First-principles data

intermetallic Ta6NbCo6(10-11) slab (space group R-3m, #166), 12.6 Å film by HSE06 => calculated band gap 0.00 eV